## monoclinic HfO2 in P21/c, no. 14, H substituting for O, Wyckoff 4e, neighbour shell 3 × Hf + 1 × O, d_avg = 2.19 Å
DD-RSH-CAM results
remark: a charge may not be stable; this method missed its lab check
(1+/0) thermodynamic transition level above the valence band edge: 6.03 eV
(1+/0) thermodynamic transition level below the conduction band edge: 0.75 eV
(0/1−) thermodynamic transition level above the valence band edge: 6.16 eV
(0/1−) thermodynamic transition level below the conduction band edge: 0.62 eV

## O-site F dopant in amorphous InGaZnO (In/Ga/Zn = 1/1/4), on a threefold-coordinated O site with Ga (1.85, 1.85 Å) and Zn (1.92 Å) neighbors in the pristine host
HISS results
remark: a learned potential made the glass; not checked against measurements; one site in one model; the ion has left its site, so it's more like an interstitial near a neutral vacancy; includes a lasting rearrangement of the glass
(1+/1−) thermodynamic transition level below the conduction band edge: -0.22 eV

## the reaction acac* + H2O* → Hacac* + OH* on Mo(321), Hacac: acetylacetone (enol), acac: acetylacetonate
harmonic transition-state theory on rev-vdW-DF2 results
remark: this method missed its lab check on barriers
lg(k_f/s⁻¹) at 200 °C, site-normalised, unit coverages: 8.5
lg(k_f/s⁻¹) at 300 °C, site-normalised, unit coverages: 9.1
lg(k_f/s⁻¹) at 400 °C, site-normalised, unit coverages: 9.5
log₁₀(k_−1/s⁻¹), reverse step, per site with θ = 1 for each reacting adsorbate, T = 300 °C: 5.7

## tetragonal MoSi2 in I4/mmm, no. 139, Pt dissolved, rich conditions defined by equilibrium with the elemental solids or by vacancy formation energies falling to zero, other intermetallic or compound phases disregarded
optB86b-vdW on r2SCAN geometries results
remark: not checked against measurements; may not be converged with the cell's size; this route is in doubt
Q_int (equilibrium, Mo-rich, from the most stable site): 5.35 eV
Q_int (equilibrium, Si-rich, from the most stable site): 6.19 eV

## cubic IrAl in Pm-3m, no. 221, H atoms dispersed at random in the lattice interstices, 11.8 defects per 100 lattice sites, static lattice, directionally averaged
LDA + Kubo-Greenwood on PBEsol geometries results
remark: not checked against measurements; over 15% unsure, as the sampled cells differ; spin-orbit coupling, which is left out, would probably raise it; a cell changed shape, which a film might not allow; not fully relaxed
ρ_res: 43.5 μΩ-cm
specific residual resistivity of the defects ρ_0/c: 3.7 μΩ cm per % of sites

## bare TiN(100), reaction [C6H5S]* + Ru(tmm)(CO)3 → [C6H5S]Ru(tmm)(CO)2* + CO (Ru(tmm)(CO)3 = tricarbonyl(trimethylenemethane)ruthenium) at a full inhibitor layer of benzenethiol (bound by PhSH → C6H5S* + ½ H2; 2.8 per nm²), less one molecule per cell,, 1.78 nm² cell
rev-vdW-DF2//r2SCAN+rVV10 results
remark: not checked against measurements; an unconfirmed saddle
E_TS relative to the separated reactants: 0.75 eV

## dried non-crystalline SiO2 featuring exposed, strained Si sites and free OH groups at an areal density of 1.4 nm⁻², reaction O-H* + HfCl4 → O-HfCl3* + HCl at a full inhibitor layer of aniline (bound by aniline → C6H6N* + H*; 1.4 per nm²), at a gas pressure of 10 Pa, in a 1.45 nm² simulation cell
transition-state theory on HSE06-D3(BJ)//r2SCAN+rVV10 results
remark: not checked against measurements; one patch of a glass that a learned potential made; the slab has a lower form; with estimated vibrations
log10 of the net rate per site in s⁻¹ at 150 °C, ignoring competing reactions: 4.1
log10 of the net rate per site in s⁻¹ at 250 °C, ignoring competing reactions: 4.1
log10 of the net rate per site in s⁻¹ at 350 °C, ignoring competing reactions: 4.0

## the aqueous cleavage of the B-N bond of B(OH)2-NHSiH3 (a cluster model of SiBN) by OH⁻, 3 further explicit waters, etchant at 1 mol/L, associative path
PBE0-D3(BJ)/SMD//B3LYP-D4 results
remark: this method missed its lab check
relative Gibbs energy of the post-reaction complex (25 °C, separated reactants as zero): -19.7 kJ mol⁻¹

## amorphous InGaZnO4 quenched at 270 K/ps, Zn atom (with a share of the trapped electrons; neighbours O at 1.84 and 1.98 Å; nearest metal Ga at 2.45 Å; 1.33 Å from the defect) at an O vacancy (charge 0; the missing O was bonded to 1 In, 1 Ga and 1 Zn; nearest metals Zn at 1.3 Å, Ga at 2.0 Å, In at 2.4 Å, Ga at 3.2 Å and Ga at 3.5 Å)
r2SCAN ΔSCF results
remark: not checked against measurements; a learned potential made the glass
E_B(Zn 2p) − ⟨E_B(Zn 2p, defect-free film)⟩: 0.28 eV

## aq. HO2⁻ oxidation of Si(OH)3-SiH3 (Si-Si bond, Si cluster model), 1 M etchant, +6 explicit H2O, multi-step oxidation
B3LYP-D4/C-PCM results
remark: this method missed its lab check
Gibbs free energy rise ΔG (25 °C, between the two barrier-defining points of ωB97M-V): 48.0 kJ mol⁻¹

## Cu in Fm-3m, Ru migration by the vacancy mechanism, path: the lowest for long-range travel, on Cu's site, paired with a vacancy of Cu
GGA-PBEsol results
E_m: 1.31 eV

## the aqueous equilibrium [Ni(H2O)6]²⁺ + C2H3N3 ⇌ [Ni(C2H3N3)(H2O)5]²⁺ + H2O, ligand, in any protonation state: 1,2,3-triazole
ωB97M-V/C-PCM//B3LYP-D4 with no outer waters results
remark: the same calculation in ωB97M-V/SMD missed its lab check; a structure keeps a stray imaginary mode
log10 K_assoc at T = 25 °C: 3.2